1. Al2Ni4FeTi (No. 123), (112) facet: PET-MAD, on structures that it relaxed and DFT didn't (remark: on (112), N next to Ti, H to Fe and Ni) dissociation barrier of adsorbed NH3 (MLIP, on MLIP-relaxed structures) 1.01 eV, transition-state energy for NH3 dissociation (MLIP energies and geometries) -0.24 eV, MLIP energy of adjacent coadsorbed NH3 fragments (MLIP-relaxed structures) -1.38 eV
2. CuBaGeN (No. 129), (001) facet: PET-MAD, on structures that it relaxed and DFT didn't (remark: on (001), nearest to N) dissociation barrier of adsorbed NH3 (MLIP, on MLIP-relaxed structures) 0.38 eV, transition-state energy for NH3 dissociation (MLIP energies and geometries) -0.04 eV